Calculated properties

compound, case, functional, remark, result
a free-standing (101) film of 8 cation layers cut from polar orthorhombic (Pca21) HfO2, "polar axis c, with 2 × (F⁻ added on the positive face and O replaced by F on the negative face) per 36 Å² cell", r2SCAN on r2SCAN+rVV10 geometries, not checked against measurements; includes the effect of the field from its faces' net charge; the bare film is only metastable; it may have no barrier to the lower form; only metastable, "energy change from the bare film (per pair of charges put on the faces, taking up HF and giving off H2O, negative if favorable) -2.949 eV"
unsupported (100) nanosheet comprising 8 cationic layers of t-Hf₀.₅Zr₀.₅O₂ (P42/nmc), "cations ordered in alternating Hf and Zr planes, 3 HCl added to each face of the 37 Å² surface cell, Miller indices for a 3.6 × 3.6 × 5.2 Å cell", r2SCAN+rVV10, not checked against measurements; the bare film is only metastable, "energy change from the bare film (per HCl taken up, negative if favorable) -1.732 eV"